Simulation summary

Formula & Space group & Functional & Energy of formation [eV per atom] \\
\hline
FeZrF$_{6}$ & Immm, #71 & r2SCAN+U & -3.47 \\
SnP$_{2}$O$_{7}$ (tin(IV) pyrophosphate) & P$\bar{1}$, #2 & DFT (r2SCAN) & -2.24 \\
Ba3Er2O5Cl2 & I4/mmm & DFT (r2SCAN) & -3.38 \\
HfSnO4 & Cmmm & DFT (r2SCAN) & -2.81 \\
beta-pyrochlore CsW$_{2}$O$_{6}$ & - & DFT (r2SCAN) & -2.35 \\
Sr$_{3}$Cu$_{2}$Sc$_{2}$O$_{5}$S$_{2}$ & I4/mmm, #139 & DFT (r2SCAN) & -2.65 \\
half-Heusler ScRhTe & - & DFT (r2SCAN) & -1.20 \\
NaFe$_{3}$(SO$_{4}$)$_{2}$(OH)$_{6}$ & C2, #5 & r2SCAN+U & -1.54 \\